calcium hexafluorotitanate (Fm-3m), Cl substitutional on F (Cl<sub>F</sub>), site fraction 1/24
functional: r2SCAN meta-GGA
average distance from the dopant site to its nearest neighbor: 2.344 angstrom
relative change in volume per atom: -6.457 %

InSiTe<sub>3</sub> (P-31m), Ru substitutional on Te (Ru<sub>Te</sub>), 16.7% Ru doping
functional: r2SCAN+rVV10
average distance from the dopant site to its nearest neighbor: 2.293 angstrom
relative change in volume per atom: -16.17 %

ringwoodite (magnesium orthosilicate), As substitutional on O (As<sub>O</sub>), site fraction 1/16
functional: r2SCAN meta-GGA
average distance from the dopant site to its nearest neighbor: 2.154 angstrom
relative change in volume per atom: 9.465 %

SiC<sub>2</sub>N<sub>4</sub> (Pn-3m), Ge substitutional on N (Ge<sub>N</sub>), site fraction 1/16
functional: r2SCAN meta-GGA
average distance from the dopant site to its nearest neighbor: 1.742 angstrom
relative change in volume per atom: 0.144 %

Cs2VF4 (I4/mmm), O substituting for F (next to 1 V), 1 in 20
functional: r2SCAN meta-GGA
remark: not the ground state; doubtful: the run may have ended in a false, metastable or unconverged electronic or spin state
average distance from the dopant site to its nearest neighbor: 1.777 angstrom

In<sub>4</sub>SiS<sub>4</sub> (Cc), I substitutional on S (I<sub>S</sub>) (site 3 of 4), site fraction 1/16
functional: DFT (PBEsol)
average distance from the dopant site to its nearest neighbor: 2.574 angstrom
relative change in volume per atom: 2.349 %

NaH<sub>2</sub>S<sub>2</sub>O<sub>4</sub> (C2), Se substitutional on O (Se<sub>O</sub>) (site 3 of 4), 6.25% Se doping
functional: HSE06 hybrid DFT
average distance from the dopant site to its nearest neighbor: 2.113 angstrom
relative change in volume per atom: 9.504 %

CdTlN3O6 (R3), Se substituting for O (site 1 of 2), 16.7% Se
functional: HSE06 hybrid DFT
remark: doubtful
average distance from the dopant site to its nearest neighbor: 1.848 angstrom